With ωB97X-D3(BJ), we obtain for the transition state of the gas-phase ligand exchange BH2CH3 + SiH4 → BH3 + SiH3CH3 (singlet path) a Si-C distance (forming bond) of 2.02 Å and a Si-C Mayer bond order (forming bond) of 0.68.
Calculations on the second transition state in the aqueous cleavage of the Si-C bond of Si(OH)F2-CH2SiH3 (a cluster model of SiC or SiCO) by water (helped by NH3) (3 further explicit waters, etchant at 1 mol/L, associative path; at this point: Si-C breaks and H transfer) with B3LYP-D4/C-PCM yield a Si-C distance (bond to the leaving group) of 2.748 Å and a magnitude of the imaginary frequency of 437 cm-1.
Calculations on the intermediate along the aqueous pathway breaking the Si-C bond of Si(OSiH₃)₂(OH)-CH₃ (cluster model for an organosilicate low-k dielectric) by NH₂O⁻ (3 further explicit waters, etchant at 1 mol/L, associative path; at this point: adduct) with B3LYP-D4/C-PCM yield a Si-C distance (bond to the leaving group) of 1.928 Å.
Calculations on the aqueous-phase TS2 for Si-C bond dissociation of the organosilicate low-k dielectric cluster Si(OH)₃-CH₃ by OH⁻ (6 further explicit waters, etchant at 1 mol/L, associative path; at this point: Si-C breaks and H transfer) with B3LYP-D4/C-PCM yield a Si-C distance (bond to the leaving group) of 2.733 Å and a magnitude of the imaginary frequency of 387 cm-1.
With B3LYP-D4/C-PCM, we obtain for the second transition state in the aqueous cleavage of the Si-C bond of SiH-CH2 at a corner of the cage Si4(CH2)6, whose other corners bear H (a cluster model of SiC) by HF (3 further explicit waters, etchant at 1 mol/L, direct path with no adduct; at this point: Si-F forms and Si-C breaks) a Si-C distance (bond to the leaving group) of 2.702 Å, a magnitude of the imaginary frequency of 113 cm-1, a Si-F distance (forming bond) of 2.636 Å and an angle between the forming bond and the bond to the leaving group of 70 degrees.
Calculations on the second intermediate in the aqueous cleavage of the Si-C bond of SiF3-CH2F (a cluster model of a low-k film, as made or after a plasma) by F⁻ (3 further explicit waters, etchant at 1 mol/L, associative path; at this point: adduct) with B3LYP-D4/C-PCM yield a Si-C distance (bond to the leaving group) of 1.938 Å, a Si-O distance (new bond) of 1.958 Å and an angle between the new bond and the bond to the leaving group of 89 degrees.
With B3LYP-D4/C-PCM, we obtain for the second transition state in the aqueous cleavage of the Si-C bond of Si(OH)3-CH3 (a cluster model of a low-k organosilicate) by acid hydrolysis with H3O⁺ (1 further explicit water, etchant at 1 mol/L, dissociative path; at this point: H transfer) a Si-C distance (bond to the leaving group) of 3.015 Å and a magnitude of the imaginary frequency of 253 cm-1.
Calculations on the intermediate in the aqueous cleavage of the Si-C bond of Si(OSiH3)(OH)2-CH3 (a cluster model of a low-k organosilicate) by OH⁻ with N(CH3)4⁺ (3 further explicit waters, etchant at 1 mol/L, its parts already together, associative path; at this point: adduct) with B3LYP-D4/C-PCM yield a Si-C distance (bond to the leaving group) of 1.886 Å.
With ωB97X-D3(BJ), we obtain for the transition state (TS) of Ir(CH₂CHCH₂)(CO)₃ + SiH₃N(CH₃)₂ → Ir(N(CH₃)₂)(CO)₃ + SiH₃CH₂CHCH₂, a gas-phase ligand exchange (singlet PES) a Si-C distance (forming bond) of 2.25 Å and a Si-C Mayer bond order (forming bond) of 0.54.
With ωB97X-D3(BJ), we obtain for the Si(CH₃)(OCH₃)₃ + CH₃OH → Si(OCH₃)₄ + CH₄ protolysis transition state in the gas phase (singlet PES) a Si-C distance (breaking bond) of 2.18 Å, a Si-C Mayer bond order (breaking bond) of 0.61, a H-O distance (breaking bond) of 1.23 Å, a H-O Mayer bond order (breaking bond) of 0.37, a Si-O distance (forming bond) of 1.87 Å and a Si-O Mayer bond order (forming bond) of 0.69.
Calculations on the gas-phase reaction Mo(cyclo[CH2CHCHCHCHCHCH])(CO)2 + Si(CH3)(OSiH3)3 → Mo(cyclo[CH2CHCHCHCHCHCH])(Si(OSiH3)3)(CH3)(CO)2 (second reactant: a molecular model of a methyl; surface modeled: a low-k organosilicate) with ωB97X-D3(BJ) (remark: the path may end in a higher isomer of the product) yield a Si-C distance (broken bond, in the product) of 4.36 Å, a Si-C Mayer bond order (broken bond, in the product) of 0.00, a Mo-Si distance (new bond in the product) of 2.53 Å, a Mo-Si Mayer bond order (new bond in the product) of 0.80, a Mo-C distance (new bond in the product) of 2.27 Å and a Mo-C Mayer bond order (new bond in the product) of 0.95.
With B3LYP-D4/C-PCM, we obtain for the second transition state in the aqueous cleavage of the Si-C bond of SiF3-C6H5 (a cluster model of a low-k film, as made or after a plasma) by HF2⁻ (3 further explicit waters, etchant at 1 mol/L, associative path; at this point: Si-F forms and H transfer) a Si-C distance (bond to the leaving group) of 1.909 Å, a magnitude of the imaginary frequency of 93 cm-1, a Si-F distance (forming bond) of 2.402 Å and an angle between the forming bond and the bond to the leaving group of 82 degrees.
With ωB97X-D3(BJ), we obtain for the transition state of the gas-phase reaction HfCp2Cl2 + cyclo[CH2SiH2CH2SiH2] → Hf(CH2SiH2CH2SiH2(cyclo[CHCHCHCHCH]))CpCl2 (singlet path; second reactant: a molecular model of a carbosilane ring of two Si; surface modeled: a low-k organosilicate) (remark: another of the model's groups binds in the highest saddle, which may lie too low) a Si-C distance (forming bond) of 2.43 Å and a Si-C Mayer bond order (forming bond) of 0.36.
Calculations on the second transition state in the aqueous oxidation of the Si-C bond of Si(OSiH3)2(OH)-CH3 (a cluster model of a low-k organosilicate) by H2O2 with F⁻ (3 further explicit waters, etchant at 1 mol/L, its parts already together, multistep oxidation; at this point: C-O forms, Si-C breaks, O-O breaks and H transfer) with B3LYP-D4/C-PCM yield a Si-C distance (bond to the leaving group) of 1.994 Å and a magnitude of the imaginary frequency of 558 cm-1.
With B3LYP-D4/C-PCM, we obtain for the second transition state in the aqueous cleavage of the Si-C bond of SiF3-CH2OH (a cluster model of a low-k film, as made or after a plasma) by water (3 further explicit waters, in pure water, associative path; at this point: Si-O forms, Si-C breaks and H transfer) a Si-C distance (bond to the leaving group) of 2.081 Å, a magnitude of the imaginary frequency of 1271 cm-1, a Si-O distance (forming bond) of 3.066 Å and an angle between the forming bond and the bond to the leaving group of 23 degrees.